First-principles data

When the tetragonal Co4Cu(101) surface (space group I4/m) (d_slab = 8.9 Å) is calculated with DFT-r2SCAN, the nearest-neighbor distance averaged over all atoms is 2.382 Å, the slab thickness d between the centres of the outermost atoms is 8.062 Å and the minimum atomic pair distance r_min is 2.347 Å.
We ran DFT-r2SCAN on the hexagonal YAlSi(10-10) surface (space group P-62m) (d_slab = 6.0 Å) and found that its nearest-neighbor distance averaged over all atoms is 2.686 Å, its slab thickness d between the centres of the outermost atoms is 4.886 Å and its minimum atomic pair distance r_min is 2.534 Å.
When the pyroxene-type BiGaO3(001) surface (d_slab = 14.9 Å) is calculated with DFT-HSE06, the nearest-neighbor distance averaged over all atoms is 1.896 Å, the slab thickness d between the centres of the outermost atoms is 12.73 Å and the minimum atomic pair distance r_min is 1.736 Å.
We ran DFT-r2SCAN on the orthorhombic V3Al(010) surface (space group Cmmm) (d_slab = 6.4 Å) and found that its nearest-neighbor distance averaged over all atoms is 2.539 Å, its slab thickness d between the centres of the outermost atoms is 4.507 Å and its minimum atomic pair distance r_min is 2.463 Å.
We ran DFT-r2SCAN on the tetragonal NbV4W5(110) surface (space group P4/mmm) (d_slab = 6.5 Å) and found that its nearest-neighbor distance averaged over all atoms is 2.624 Å, its slab thickness d between the centres of the outermost atoms is 4.636 Å and its minimum atomic pair distance r_min is 2.598 Å.
When the monoclinic Ti4Mo(010) surface (space group P21/m) (d_slab = 8.7 Å) is calculated with DFT-r2SCAN, the nearest-neighbor distance averaged over all atoms is 2.572 Å, the slab thickness d between the centres of the outermost atoms is 6.701 Å and the minimum atomic pair distance r_min is 2.509 Å.
We ran DFT-r2SCAN on the monoclinic Pd8Cu2In(001) surface (space group C2/m) (d_slab = 11.8 Å) and found that its nearest-neighbor distance averaged over all atoms is 2.642 Å, its slab thickness d between the centres of the outermost atoms is 11.17 Å and its minimum atomic pair distance r_min is 2.554 Å.
When the tetragonal Sr4CaZn(110) surface (space group P4/mmm) (d_slab = 11.1 Å) is calculated with DFT-PBEsol, the nearest-neighbor distance averaged over all atoms is 3.563 Å, the slab thickness d between the centres of the outermost atoms is 8.658 Å and the minimum atomic pair distance r_min is 3.161 Å.
We ran DFT-r2SCAN on the tetragonal Ta2WTiC4(100) surface (space group I-4m2) (d_slab = 6.6 Å) and found that its nearest-neighbor distance averaged over all atoms is 2.121 Å, its slab thickness d between the centres of the outermost atoms is 4.625 Å and its minimum atomic pair distance r_min is 1.998 Å.
We ran DFT-r2SCAN on the (11-20) surface of RuIr3 (space group R-3m) (6.7 Å film) and found that its nearest-neighbor distance averaged over all atoms is 2.577 Å, its slab thickness d between the centres of the outermost atoms is 5.173 Å and its minimum atomic pair distance r_min is 2.560 Å.
We ran DFT-r2SCAN on the (100) surface of CaLa2Pt2 (space group P4/mbm) (7.9 Å film) and found that its nearest-neighbor distance averaged over all atoms is 2.991 Å, its slab thickness d between the centres of the outermost atoms is 6.814 Å and its minimum atomic pair distance r_min is 2.952 Å.
We ran DFT-r2SCAN on the tetragonal Ru2PtNiAl4(110) surface (space group P4mm) (d_slab = 8.5 Å) and found that its nearest-neighbor distance averaged over all atoms is 2.497 Å, its slab thickness d between the centres of the outermost atoms is 6.493 Å and its minimum atomic pair distance r_min is 2.358 Å.
We ran DFT-PBEsol on the hexagonal FeGe(10-11) surface (d_slab = 4.8 Å) and found that its nearest-neighbor distance averaged over all atoms is 2.388 Å, its slab thickness d between the centres of the outermost atoms is 4.682 Å and its minimum atomic pair distance r_min is 2.353 Å.
When the hexagonal Sr2LaAg6(10-10) surface (space group P6/mmm) (d_slab = 7.1 Å) is calculated with DFT-r2SCAN, the nearest-neighbor distance averaged over all atoms is 2.913 Å, the slab thickness d between the centres of the outermost atoms is 4.710 Å and the minimum atomic pair distance r_min is 2.708 Å.
When the cubic VMnFeAl(110) surface (space group F-43m) (d_slab = 8.0 Å) is calculated with DFT-r2SCAN (remark: doubtful), the nearest-neighbor distance averaged over all atoms is 2.465 Å, the slab thickness d between the centres of the outermost atoms is 6.746 Å and the minimum atomic pair distance r_min is 2.443 Å.
We ran HSE06+D3 on a sheet of InGaSe2 (space group Imm2) (2 layers) and found that its nearest-neighbor distance averaged over all atoms is 2.505 Å, its thickness d from the bottommost to the topmost atom is 13.61 Å and its average interlayer spacing is 8.445 Å.
When a slab model of the (110) surface of SrCaSn (roughly 11 Å in thickness, outermost Ca sites occupied by Mg) is calculated with DFT-PBEsol, the nearest-neighbor distance averaged over all atoms is 3.174 Å, the thickness d from the bottommost to the topmost atom is 8.374 Å and the nearest-neighbour distance from a substitution site to the rest of the slab is 3.042 Å.
When the tetragonal Np2Ni2In(100) surface (space group P4/mbm) (d_slab = 7.0 Å) is calculated with DFT-PBEsol (remark: not the ground state), the nearest-neighbor distance averaged over all atoms is 2.577 Å, the slab thickness d between the centres of the outermost atoms is 5.487 Å and the minimum atomic pair distance r_min is 2.485 Å.
We ran DFT-HSE06 on the rhombohedral Cd4S3Te(11-20) surface (space group R3m) (d_slab = 8.5 Å) and found that its nearest-neighbor distance averaged over all atoms is 2.527 Å, its slab thickness d between the centres of the outermost atoms is 7.642 Å and its minimum atomic pair distance r_min is 2.466 Å.
We ran DFT-r2SCAN on the cubic RhPdZnGa(110) surface (space group F-43m) (d_slab = 17.0 Å) and found that its nearest-neighbor distance averaged over all atoms is 2.569 Å, its slab thickness d between the centres of the outermost atoms is 15.26 Å and its minimum atomic pair distance r_min is 2.490 Å.
We ran DFT-r2SCAN on the hexagonal ScPtNiGa(11-20) surface (space group P-6m2) (d_slab = 10.4 Å) and found that its nearest-neighbor distance averaged over all atoms is 2.528 Å, its slab thickness d between the centres of the outermost atoms is 8.320 Å and its minimum atomic pair distance r_min is 2.409 Å.
We ran HSE06+D3 on a two-dimensional crystal of monoclinic WMoS2Se2 (space group P2/m) (3-layer slab) and found that its nearest-neighbor distance averaged over all atoms is 2.428 Å, its thickness d from the bottommost to the topmost atom is 16.10 Å and its average interlayer spacing is 6.441 Å.
When the pyrite-type RhO2(110) surface (d_slab = 5.1 Å) is calculated with DFT-r2SCAN, the nearest-neighbor distance averaged over all atoms is 1.908 Å, the slab thickness d between the centres of the outermost atoms is 4.735 Å and the minimum atomic pair distance r_min is 1.845 Å.
We ran DFT-PBEsol on the hexagonal Ru3Co(10-10) surface (space group P63/mmc) (d_slab = 4.6 Å) and found that its nearest-neighbor distance averaged over all atoms is 2.498 Å, its slab thickness d between the centres of the outermost atoms is 2.786 Å and its minimum atomic pair distance r_min is 2.492 Å.
We ran DFT-r2SCAN on the cubic MgYAuCu(110) surface (space group F-43m) (d_slab = 7.1 Å) and found that its nearest-neighbor distance averaged over all atoms is 2.827 Å, its slab thickness d between the centres of the outermost atoms is 4.900 Å and its minimum atomic pair distance r_min is 2.759 Å.
When the cubic HfPdCuIn(110) surface (space group F-43m) (d_slab = 11.3 Å) is calculated with DFT-r2SCAN, the nearest-neighbor distance averaged over all atoms is 2.748 Å, the slab thickness d between the centres of the outermost atoms is 9.298 Å and the minimum atomic pair distance r_min is 2.708 Å.
We ran DFT-r2SCAN on the tetragonal CaZn4Al2(101) surface (space group I4/mmm) (d_slab = 12.3 Å) and found that its nearest-neighbor distance averaged over all atoms is 2.626 Å, its slab thickness d between the centres of the outermost atoms is 10.80 Å and its minimum atomic pair distance r_min is 2.400 Å.
When the (110) surface of Ir4Rh (space group I4/m) (8.5 Å film) is calculated with DFT-r2SCAN, the nearest-neighbor distance averaged over all atoms is 2.618 Å, the slab thickness d between the centres of the outermost atoms is 7.399 Å and the minimum atomic pair distance r_min is 2.580 Å.
We ran DFT-r2SCAN on the (10-10) surface of Ti3Mo3Al2 (space group R32) (4.1 Å film) and found that its nearest-neighbor distance averaged over all atoms is 2.489 Å, its slab thickness d between the centres of the outermost atoms is 2.699 Å and its minimum atomic pair distance r_min is 2.386 Å.
We ran r2SCAN+D3(BJ) on a two-dimensional crystal of monoclinic HfTiTe4 (space group P2/m) (1 layer thick) and found that its nearest-neighbor distance averaged over all atoms is 2.807 Å, its thickness d from the bottommost to the topmost atom is 3.497 Å, its unit cell dimension a is 3.883 Å and its b-axis lattice constant is 6.728 Å.
We ran DFT-r2SCAN on the trigonal CsLiTeCl6(11-20) surface (space group P312) (d_slab = 6.6 Å) and found that its nearest-neighbor distance averaged over all atoms is 2.468 Å, its slab thickness d between the centres of the outermost atoms is 5.653 Å and its minimum atomic pair distance r_min is 2.177 Å.
When the monoclinic MoRuGe4(010) surface (space group P21/m) (d_slab = 3.5 Å) is calculated with DFT-r2SCAN, the nearest-neighbor distance averaged over all atoms is 2.492 Å, the slab thickness d between the centres of the outermost atoms is 2.054 Å and the minimum atomic pair distance r_min is 2.476 Å.